Simulation summary

- SnPS3 (space group R-3), sheet, 1 layer: HSEsol conduction band minimum below the vacuum level 3.96 eV
- LuScHfO₅ (space group Cmc2₁), zirconium substitutional on hafnium (Zr_Hf), 1-in-4 replacement: r2SCAN+rVV10 calculated largest energy gap near the Fermi level 5.036 eV, calculated HOMO-LUMO gap 5.036 eV